Simulation summary

a-InGaZnO4, O atom (bonded to 1 In, 1 Ga and 1 Zn; 3.90 Å from the defect) at an O vacancy holding one H (charge +1; as H on metal; the missing O was bonded to 3 In; nearest metals In at 2.0 Å, In at 2.1 Å, In at 2.3 Å, Zn at 3.1 Å and In at 3.1 Å) / LAK on r2SCAN geometries (remark: such values missed their lab check; a learned potential made the glass) / C_Q(¹⁷O) 3.97 MHz